Crystal & Space group & Case & Functional & Remark & Conduction-band effective mass [m0] & experiment \\
\hline
lithium niobate-type MgO₃Ti & - & +2.25% uniaxial strain along [1-100] & LDA & doubtful & 1.90 & - \\
orthorhombic STe₅Zn₆ & I222, No. 23 & - & PBEsol & - & 0.07 & - \\
C5FeS5 & C2/c & - & r2SCAN+rVV10 & - & 2.96 & - \\
C7H10NO5P & P-1 & at 2 GPa & M06-SX & - & 2.00 & - \\
Sc2S2Se & Immm & +1.5% shear strain between [001] and [100] & SCAN+rVV10 & - & 0.47 & - \\
tetragonal O₈PbSrW₂ & I4̄, No. 82 & - & AK13 & - & 1.92 & - \\
InSe & C2/m & -1.5% biaxial strain in the (100) plane, other dimensions held & TASK & - & 0.27 & unstrained InSe (phase not stated): electron mass = 0.143 m_e \\
SrPb2Br6 & R-3m & on the lattice of CaPb2Br6 & HSE06 & - & 0.43 & - \\
rhombohedral CsCuF₆ & R3̄, No. 148 & +1.5% biaxial strain in the (10-10) plane, other dimensions held & r2SCAN & doubtful & 3.87 & - \\
monoclinic HfO₂ & P2₁/c, No. 14 & +1.5% shear strain between [010] and [001] & rSCAN & - & 1.46 & - \\
cubic Hg₃S₄Sn & P4̄3m, No. 215 & +2% biaxial strain in the (001) plane & r2SCAN+SOC & - & 0.31 & - \\
orthorhombic Cl₂O₂Se & Fdd2, No. 43 & at 8 GPa & rev-vdW-DF2 & - & 0.51 & - \\